Simulation summary

crystal & case & method & remark & computed initial thin-slab band gap including surface states [eV] & slab HOMO energy vs. vacuum before the reaction step [eV] & vacuum-referenced lowest unoccupied eigenvalue of the slab prior to the step [eV] & computed thin-slab bandgap (transition state, surface states included) [eV] & computed thin-slab E_gap incl. surface states after reaction and desorption of any volatile product [eV] & vacuum-aligned highest occupied level of the product slab, free of gaseous products [eV] \\
\hline
Si(111) surface with each topmost Si atom bonded to one H atom & etch step (*Si)GeH2Cl + HCl(g) → *SiH + GeH2Cl2(g) (HCl breaking the last Ge-Si back bond), simulation cell of 1.15 nm² & HSE06-D3(BJ)//r²SCAN+rVV10 & its k-points omit Γ, so the gap may be too wide & 1.85 & -5.58 & -3.72 & 1.85 & 1.85 & -5.27 \\
Cl/NH-terminated β-Si3N4(0001) (6.0 Cl/nm², 6.0 NH/nm²) & etch step (*N)2(*NH)SiCl + HF(g) + HF(g) → (*N)2(*NH)SiF + HCl(g) + HF(g) (HF replacing Cl, with a second HF as the proton's relay), simulation cell of 1.50 nm² & HSE06-D3(BJ)//r²SCAN+rVV10 & one edge is a state of the slab's back & 4.97 & -7.06 & -2.09 & 4.97 & 4.97 & -7.06 \\
α-cristobalite SiO2(101) with 4.9 single silanols per nm² & etch step (*O)3SiCl + HF(g) → (*O)3SiF + HCl(g) (HF replacing Cl), 1.63 nm² cell & HSE06-D3(BJ)//r²SCAN+rVV10 & - & 7.70 & -9.13 & -1.43 & 7.36 & 7.75 & -9.14 \\